Calculated properties

CaS (100) [Fm-3m]/Na2PtO2 (001) [Immm] heterointerface by r2SCAN+rVV10 with HSE06 band edges → valence offset (film less substrate) -0.753 eV, conduction offset (film less substrate) -0.546 eV
BaF2 (110) [Fm-3m]/LaTaO4 (001) [P2_1/c] heterointerface by r2SCAN+rVV10 with HSE06 band edges → valence offset (film less substrate) -3.21 eV, conduction offset (film less substrate) 0.631 eV
ZnSnP2 (110) [I-42d]/CuGaSe2 (110) [I-42d] heterointerface by r2SCAN+rVV10 with HSE06 band edges → valence offset (film less substrate) -0.00864 eV, conduction offset (film less substrate) 0.345 eV
BeSe (110) [F-43m]/GaN (11-20) [P6_3mc] heterointerface by r2SCAN+rVV10 with HSE06 band edges → valence offset (film less substrate) 1.25 eV, conduction offset (film less substrate) 1.39 eV
Rb2PtCl6 (111) [Fm-3m]/Tl2PtCl6 (111) [Fm-3m] heterointerface by r2SCAN+rVV10 with HSE06 band edges → valence offset (film less substrate) -0.394 eV, conduction offset (film less substrate) 0.0607 eV
NaCl (100) [Fm-3m]/Bi2TeO6 (010) [Cmce] heterointerface by r2SCAN+rVV10 with HSE06 band edges → valence offset (film less substrate) -0.790 eV, conduction offset (film less substrate) 2.93 eV
P63/mmc GaS(0001) on P-3m1 La2O2S(0001) by r2SCAN+rVV10 with HSE06 band edges → valence offset (film less substrate) -0.463 eV, conduction offset (film less substrate) -2.27 eV
KCl (100) [Fm-3m]/Sr3BiN (110) [Pm-3m] heterointerface by r2SCAN+rVV10 with HSE06 band edges → valence offset (film less substrate) -5.54 eV, conduction offset (film less substrate) 0.327 eV
KH (100) [Fm-3m]/Cu3NbS4 (100) [P-43m] heterointerface by r2SCAN+rVV10 with HSE06 band edges → valence offset (film less substrate) 0.432 eV, conduction offset (film less substrate) 2.36 eV
CaF2 (110) [Fm-3m]/Cu3TaS4 (110) [P-43m] heterointerface by r2SCAN+rVV10 with HSE06 band edges → valence offset (film less substrate) -4.24 eV, conduction offset (film less substrate) 2.41 eV
NaCl (100) [Fm-3m]/K2Te (110) [Fm-3m] heterointerface by r2SCAN+rVV10 with HSE06 band edges → valence offset (film less substrate) -3.13 eV, conduction offset (film less substrate) 0.775 eV
Fm-3m K2SnCl6(111) on Immm Rb2PtS2(011) by r2SCAN+rVV10 with HSE06 band edges → valence offset (film less substrate) -2.97 eV, conduction offset (film less substrate) -1.69 eV
BaGeF6 (10-10) [R-3m]/HfZrO4 (001) [P2_1] [ferroelectric hafnia (100)] heterointerface by r2SCAN+rVV10 with HSE06 band edges → valence offset (film less substrate) -2.71 eV, conduction offset (film less substrate) 0.130 eV
ZnS (100) [F-43m]/SrCO3 (101) [Pnma] heterointerface by r2SCAN+rVV10 with HSE06 band edges → valence offset (film less substrate) 2.09 eV, conduction offset (film less substrate) -0.904 eV
NdGaO3 (110) [Pnma]/Te2O5 (001) [P2_1] heterointerface by r2SCAN+rVV10 with HSE06 band edges (remark: 4f levels left out) → valence offset (film less substrate) 0.719 eV, conduction offset (film less substrate) 3.06 eV
Bi2In4S9 (100) [P2_1/m]/Si (110) [Fd-3m] heterointerface by r2SCAN+rVV10 with HSE06 band edges → valence offset (film less substrate) -2.08 eV, conduction offset (film less substrate) -0.893 eV
BeSiN2 (010) [Pna2_1]/La2O2S (0001) [P-3m1] heterointerface by r2SCAN+rVV10 with HSE06 band edges → valence offset (film less substrate) 0.330 eV, conduction offset (film less substrate) 2.75 eV
C (110) [Fd-3m]/Zn2PN3 (100) [Cmc2_1] heterointerface by r2SCAN+rVV10 with HSE06 band edges → valence offset (film less substrate) -0.369 eV, conduction offset (film less substrate) 0.724 eV
CdS (11-20) [P6_3mc]/ScTaO4 (010) [P2/c] heterointerface by r2SCAN+rVV10 with HSE06 band edges → valence offset (film less substrate) 1.78 eV, conduction offset (film less substrate) -1.82 eV
PbBrF (001) [P4/nmm]/KHoS2 (10-14) [R-3m] heterointerface by r2SCAN+rVV10 with HSE06 band edges (remark: 4f levels left out) → valence offset (film less substrate) -1.38 eV, conduction offset (film less substrate) -1.30 eV
NaCl (100) [Fm-3m]/K2MgH4 (001) [I4/mmm] heterointerface by r2SCAN+rVV10 with HSE06 band edges → valence offset (film less substrate) -2.53 eV, conduction offset (film less substrate) -0.448 eV
MgSiN2 (010) [Pna2_1]/InGaN2 (010) [Pmc2_1] [wurtzite (10-10)] heterointerface by r2SCAN+rVV10 with HSE06 band edges → valence offset (film less substrate) -0.277 eV, conduction offset (film less substrate) 3.72 eV
ZnO (11-20) [P6_3mc]/ZnS (100) [F-43m] heterointerface by r2SCAN+rVV10 with HSE06 band edges → valence offset (film less substrate) -0.464 eV, conduction offset (film less substrate) -1.35 eV [experiment: the interface of ZnS with ZnO: valence band offset 1.7 eV (ZnS's edge is the higher, film, 298 K, UPS), conduction band offset 2.15 eV (ZnS's edge is the higher, film, 298 K, derived from measured valence offset and bandgap difference, UPS plus bandgaps)]
BaTiF6 (11-20) [R-3m]/ZnTe (110) [F-43m] heterointerface by r2SCAN+rVV10 with HSE06 band edges → valence offset (film less substrate) -5.38 eV, conduction offset (film less substrate) -0.775 eV